Within HSE12+SOC, the (110) surface of Y2ZnAl (P4/mmm) (7.5 Å film) is found to have a work function of 3.7 eV.
AgCuNiSn(100) (Ama2) (8.7 Å slab) was studied in DFT-r2SCAN, where its work function equals 4.6 eV.
Within SOGGA, RuIr2NiAl4(110) (P4mm) (6.3 Å slab) is found to have a work function of 5.0 eV.
The (001) surface of Pt8Ni (I4/mmm) (3.9 Å film) was studied in DFT-r2SCAN, where its work function equals 5.7 eV.
An As-on-Te substitution in a sheet of MoSeTe (1 in every 12 substituted) was studied in DFT-r2SCAN (remark: doubtful), where its work function equals 5.2 eV.
A (001) film of Ti5WRu6 (about 13 Å thick ({110} on the underlying cubic axes), with Al for the outermost Ru) was studied in DFT-PBEsol, where its work function equals 4.5 eV.
Within DFT-r2SCAN, Ce2Ni2Sn(010) (Immm) (11.5 Å slab) (remark: doubtful) is found to have a work function of 3.9 eV.
Within DFT-PBEsol, Ru3Co2Cu(010) (Amm2) (7.9 Å slab) is found to have a work function of 4.5 eV.